{"compound": "bismuth scandium telluride (BiScTe3)", "space_group": "#160", "method": "r2SCAN+rVV10", "exfoliation energy [meV/Å^2]": 22.9}